[r2SCAN] underdense amorphous InGaZnO4 of density 5.53 g/cm³, Zn atom (bonded to 3 O and 1 H; to 4 O without the defect; 1.76 Å from the defect) at an O vacancy holding two H (charge 0; as two H on metals; the missing O was bonded to 1 In and 2 Ga; nearest metals Ga at 1.6 Å, In at 2.2 Å, Ga at 2.5 Å, Zn at 2.9 Å and Ga at 3.6 Å) (remark: not checked against measurements; a learned potential made the glass; with the core hole its sign may differ): initial-state Zn 1s core-level shift (CLS) from the mean Zn binding energy in the defect-free film = 0.73 eV, Zn 1s binding energy shift without final-state effects, relative to the same atom in the absence of the defect = 0.44 eV